| formula | symmetry | functional | average volume per atom [Å³/atom] |
|---|---|---|---|
| RbNa₂ | Imma | DFT (PBEsol) | 52.2 |
| Mg₃Ir₂H₅ | Cm | DFT (r2SCAN) | 10.0 |